Simulation summary

| compound | case | theory | remark | quadrupole coupling C_Q of ¹⁷O [MHz] |
|---|---|---|---|---|
| InGaZnO4 with an amorphous structure | O atom (bonded to 2 Ga and 2 Zn; 2.73 Å from the defect) at interstitial H (charge +1; as a hydroxyl; nearest metals Zn at 2.3 Å, In at 2.5 Å, Zn at 2.6 Å, Ga at 2.6 Å and Zn at 2.8 Å) | HSE06 on r2SCAN geometries | such values missed their lab check; a learned potential made the glass | -4.48 |